{"compound": "Os1 Sb1 Se1", "space_group": "P2_1/c, #14", "system": "light: sun, lifetime: 1, gap: G0W0, bands: semilocal", "method": "AMSET (on r2SCAN's bands)", "μe in the photovoltaic cell [cm² V⁻¹ s⁻¹]": 18.6, "hole drift mobility in the PV cell [cm² V⁻¹ s⁻¹]": 43.5}
{"compound": "Ag2 Be1 Se4 Sn1", "space_group": "I-4, #82", "system": "light: sun, lifetime: 1, gap: HSE06, bands: semilocal", "method": "AMSET (on r2SCAN's bands)", "μe in the photovoltaic cell [cm² V⁻¹ s⁻¹]": 487.6, "hole drift mobility in the PV cell [cm² V⁻¹ s⁻¹]": 36.9}